Calculated properties

The point defect W_Hf in Hf2InN (space group P6_3/mmc) (1 out of 16) was studied in vdW-DF2, where its density of electronic states g(E) within roughly 0.4 eV on either side of the Fermi level equals 0.377 states/eV per atom.

Within BEEF-vdW, the ScZrSnC (11-20) surface (space group P-6m2) (8.3 Å thick film) (remark: doubtful: it includes the strain energy of another functional's geometry) is found to have a specific surface energy of 1.80 J/m2.

Within GGA-PBEsol, the point defect Ag_Cu in Nb5Cu4Si4 (space group I4/m) (1 out of 12) is found to have a substitutional energy of 0.93 eV.

Within r²SCAN, the point defect Pb_Si in tetragonal FeSi2 (1 out of 16) is found to have a substitutional energy of 3.12 eV.

LuSc3HfN4 (space group Cm) was studied in PET-OMat-S (machine-learned potential), where its S-wave velocity of the polycrystalline material equals 3.877 km s⁻¹ and its Debye characteristic temperature from elastic data equals 537.0 K.

The neutral point defect V_Pb (next to 4 Se and 2 Te) in Pb6SSe2Te3 (space group P1) (24-atom simulation cell) was studied in GGA-PBEsol, where its average outward displacement of the defect's nearest neighbors equals -0.004 Å and its max. displacement of host atoms equals 0.279 Å.

Within r²SCAN, a thin (001)-oriented layer of HfZrCuSi4 (~7 Å thick, indexed on the ordered crystal's axes, outermost Cu replaced by Au) is found to have a work function Φ of 4.47 eV.

The point defect Al_Nb in NbIr (space group P4/mmm) (12.5% Al substitution) was studied in r²SCAN, where its density of electronic states g(E) within roughly 0.4 eV on either side of the Fermi level equals 0.511 states/eV per atom.

Sn substituting for W in SrWO4 (space group C2/c) (1 in 4) was studied in HSE, where its calculated max. energy gap near EF equals 3.196 eV, its calculated E_LUMO − E_HOMO equals 2.237 eV, its net spin magnetization integrated over the cell equals 2 μ_B and its largest local magnetic moment (spin contribution) equals 0.846 μ_B.

LiMnIrO6 (space group P312) was studied in PET-OMat-S (machine-learned potential), where its frequency of the lowest Γ-point optical mode (negative values denote imaginary frequencies) equals 167.1 cm^-1.

A neutral Si vacancy in GdSiO (space group C2/m) (24-atom cell, from the pure elements) was studied in r²SCAN, where its E_form equals 2.41 eV.

SrRuOsO6 (space group P312) was studied in HSE (remark: doubtful), where its magnetic moment per atom equals 0.00 μB/atom.

Within PET-MAD-S 1.6 (machine-learned potential), HgIn4P4S (space group R3m) is found to have a frequency of the lowest Γ-point optical mode (negative values denote imaginary frequencies) of 20.78 cm^-1.

Within HSE, a thin (101)-oriented layer of LaY2Sc2 (approximately 12 Å thick, indexed in the unit cell of the ordered structure) is found to have a calculated energy gap of 0.00 eV.

A neutral Sn vacancy (4-fold site) in Pd2Sn4Sb (space group R-3m) (28-atom cell, from the pure elements) was studied in HSE (remark: doubtful: it includes the strain energy of another functional's geometry), where its E_form equals 0.74 eV.

Within PBEsol+DMFT, the Mn2IrSi (110) surface (space group F-43m) (6.1 Å thick film) is found to have a maximum PM-phase persistent d-shell moment of 3.542 μ_B and a largest instantaneous d-shell magnetic moment of 3.706 μ_B.